When a Cl atom (bonded to Ge; accepting an H bond from O; one of 2 alike) of intact adsorbed GeCl2 on α-cristobalite SiO2(101) with 4.9 single silanols per nm² (coverage 0.61 per nm²) is calculated with PBEsol ΔSCF on r²SCAN+rVV10 geometries (remark: its lab check passed, but had no case like this), the core-level Cl 2p3/2 binding energy (from the vacuum level of the adsorbate-free surface, calibrated to one measured line) is 204.60 eV.

When a Cl atom (bonded to Ta; Cl-Ta 2.33 Å) of intact adsorbed TaCl5 on a-Al$_2$O$_3$ with F coverage of 7.2 nm⁻² (adsorption density 0.90 nm⁻²) is calculated with HSE06 ΔSCF on r²SCAN+rVV10 geometries (remark: its lab check passed, but had no case like this; one small patch, and a learned potential made the glass; the surface is metastable, as it has a lower form; a bond of the surface opens), the core-level Cl 2p3/2 binding energy (from the vacuum level of the adsorbate-free surface, calibrated to one measured line) is 204.80 eV.

When a Cl atom (bonded to Hf of the surface; accepting an H bond from O) of reacted SiH3Cl (split into SiH3 (on Hf and O) and Cl (on Hf)) on hydroxylated m-HfO$_2$($\bar{1}$11) with terminal and bridging OH coverages of 2.3 and 2.3 nm⁻² (adsorption density 0.76 nm⁻²) is calculated with r²SCAN ΔSCF on r²SCAN+rVV10 geometries (remark: its lab check passed, but had no case like this; other products may be lower), the core-level Cl 2p3/2 binding energy (from the vacuum level of the adsorbate-free surface, calibrated to one measured line) is 202.79 eV.

When a Cl atom (bonded to Si, and to Ru of the surface; Cl-Si 2.39 Å, Cl-surface Ru 2.41 Å; one of 2 alike) of intact adsorbed Si2Cl6 on Ru(0001) surface with a 1/4 ML p(2×2) oxygen adlayer in hcp hollow sites (adsorption density 0.99 nm⁻²) is calculated with RPBE ΔSCF on r²SCAN+rVV10 geometries (remark: its lab check passed, but had no case like this; at best metastable, as a reacted form is lower), the core-level Cl 2p3/2 binding energy (from the Fermi level, calibrated to one measured line) is 198.32 eV.